[PBEsol] Cu2NiSiO4 (space group P2/m), -1.6% axial strain in the [001] direction: largest local magnetic moment (spin contribution) = 1.510 μ_B, energy relative to the unstrained structure = 2.200 meV atom⁻¹, axial stress under uniaxial loading (tensile positive) = -4.330 GPa
[SCAN] Mg4TeSe3 (space group Pm-3m) (remark: doubtful: it includes the strain energy of another functional's geometry): ΔH_f = -1.26 eV per atom
[Hartree-Fock] Pb2Sb2O7 (space group C2/m), in the Ca2Sb2O7 lattice: lowest q = 0 optical phonon frequency ν_opt (minus sign if imaginary) = -151.5 cm⁻¹
[PBEsol] Ti2In (space group Cmcm), -2.25% isotropic strain within the (001) plane (remark: without LO-TO splitting): top zone-centre optical mode = 299 cm⁻¹